DFT results

gallium nitride (GaN), Fe_Ga-Sc_Ga complex, net charge +1, spin quantum number 2, approx. C1 local symmetry by PBEsol on HSE06 geometries → summed spin population Σρ(Fe) 3.21 electrons, summed spin population Σρ(Ga) 0.17 electrons, summed spin population Σρ(N) 0.62 electrons, summed spin population Σρ(Sc) 0.01 electrons
beta-gallium(III) oxide [C2/m], Fe_Ga-Zn_Ga complex, net charge -1, electron spin 5/2, host Ga sites with 4 bonds to O averaging 1.84 Å and 6 averaging 2.00 Å, symmetry close to C1 by r2SCAN on HSE06 geometries → summed spin population Σρ(Fe) 4.17 electrons, summed spin population Σρ(Ga) 0.04 electrons, summed spin population Σρ(O) 0.78 electrons, summed spin population Σρ(Zn) 0.01 electrons
zinc-blende Si0.5Ge0.5 [F-43m], Fe_Si center, ordered alloy, q = -2, S = 2, approximately Td symmetry by r2SCAN on HSE06 geometries → summed spin population Σρ(Fe) 3.71 electrons, summed spin population Σρ(Ge) 0.50 electrons, summed spin population Σρ(Si) -0.21 electrons
ordered Hf0.5Zr0.5O2 [Pc], Fe_Hf center, polar orthorhombic polymorph, (001) planes occupied alternately by hafnium and zirconium, defect with net charge +1, electron spin 5/2 and symmetry close to C1 by DD-PBE0 on HSE06 geometries (remark: a lower, rearranged state exists) → summed spin population Σρ(Fe) 3.61 electrons, summed spin population Σρ(Hf) 0.00 electrons, summed spin population Σρ(O) 1.39 electrons, summed spin population Σρ(Zr) 0.01 electrons
germanium (Ge), Fe_Ge center, at the measured lattice, charge -2, spin 2, about D2d symmetry by DD-PBE0 on HSE06 geometries → summed spin population Σρ(Fe) 3.22 electrons, summed spin population Σρ(Ge) 0.78 electrons